Task: estimate the PBEsol result for titanium(III) oxide (Ti<sub>2</sub>O<sub>3</sub>) (P-3m1).
Answer: ρ 4.378 g/cm3, mean NN distance 1.990 Å, a-axis length 3.017 Å, cell parameter along the c axis 6.913 Å and mean Ti-site bond distance (CN = 7) 2.188 Å
Measurements on Ti2O3 (hexagonal, R-3c) find a density of 4.6 g/cm³ (theoretical density).

Q: What does PBEsol give for GaIn<sub>2</sub>As<sub>3</sub> (I-4m2)?
A: The ρ is 5.507 g/cm3, the mean NN distance is 2.555 Å, the a-axis length is 4.204 Å, the cell parameter along the c axis is 17.88 Å and the mean As-site bond distance (CN = 4) is 2.578 Å.

Q: What does PBEsol give for w-boron nitride?
A: The ρ is 3.501 g/cm3, the mean NN distance is 1.560 Å, the a-axis length is 2.542 Å, the cell parameter along the c axis is 4.205 Å and the mean B-site bond distance (CN = 4) is 1.564 Å.
Experimentally, it has a density of 3.48 g/cm³ (wurtzite, 300 K) and a = 2.55, c = 4.213 Å (w-BN, 298 K, X-ray structural analysis).

Task: estimate the r2SCAN result for Li3Sb (Fm-3m) (+0.8% biaxial strain in the (001) plane).
Answer: ρ 3.369 g/cm3, mean NN distance 2.837 Å, smallest first-neighbour distance of antimony 2.837 Å, maximum first-shell bond length around antimony 2.837 Å and strain along the (001) plane normal -0.717 %
Experimentally, unstrained Li3Sb (β, Fm-3m) has a density of 3.34 g/cm³ (X-ray density).

Q: What does PBEsol give for half-Heusler MgLiAs?
A: The ρ is 3.012 g/cm3, the mean NN distance is 2.669 Å, the a-axis length is 6.163 Å and the mean Mg-site bond distance (CN = 4) is 2.669 Å.
When MgLiAs (F-43m) is measured, a = 6.22 Å (MgAgAs type).

Task: estimate the PBEsol result for Al<sub>2</sub>InSb<sub>3</sub> (I-4m2).
Answer: ρ 4.769 g/cm3, mean NN distance 2.700 Å, a-axis length 4.446 Å, cell parameter along the c axis 18.81 Å and mean Sb-site bond distance (CN = 4) 2.721 Å

Task: estimate the PBEsol result for rock-salt MgS (Fm-3m).
Answer: ρ 2.694 g/cm3, mean NN distance 2.590 Å, a-axis length 5.180 Å and mean Mg-site bond distance (CN = 6) 2.590 Å
Experimentally, it has a density of 2.68 g/cm³ (pycnometry) and a = 5.2 Å (cubic, 298 K).

Q: What does PBEsol give for zircon-type yttrium arsenate (I4<sub>1</sub>/amd)?
A: The ρ is 4.786 g/cm3, the mean NN distance is 1.813 Å, the a-axis length is 7.082 Å, the cell parameter along the c axis is 6.304 Å and the mean As-site bond distance (CN = 4) is 1.717 Å.
In the lab, it shows a density of 4.85 g/cm³ (chernovite (zircon type)) and a = 7.039, c = 6.272 Å (chernovite, single crystal).

Task: estimate the PBEsol result for Ga<sub>2</sub>Au (Fm-3m) (+1.5% uniaxial strain along [001]).
Answer: ρ 9.890 g/cm3, mean NN distance 2.638 Å, smallest first-neighbour distance of gallium 2.638 Å, maximum first-shell bond length around gallium 2.638 Å and ⟨ε<sub>⊥</sub>⟩ -0.618 %

Q: What does PBEsol give for AuRh<sub>3</sub>Mg<sub>4</sub> (Im-3m)?
A: The ρ is 8.284 g/cm3, the mean NN distance is 2.697 Å, the a-axis length is 6.229 Å, the Rh–neighbour distance averaged over the 8 closest atoms is 2.697 Å and the Au–neighbour distance averaged over the 8 closest atoms is 2.697 Å.

Q: What does PBEsol give for CaPd2P2 (I4/mmm)?
A: The ρ is 6.418 g/cm3, the mean NN distance is 2.469 Å, the a-axis length is 4.116 Å, the cell parameter along the c axis is 9.616 Å and the mean Ca-site bond distance (CN = 16) is 3.136 Å.
In experiments on CaPd2P2 (I4/mmm), a = 4.145 Å (ThCr2Si2 type, X-ray powder diffraction).

Task: estimate the PBEsol result for SnAgMg (F-43m).
Answer: ρ 6.235 g/cm3, mean NN distance 2.789 Å, a-axis length 6.442 Å and mean Ag-site bond distance (CN = 8) 2.789 Å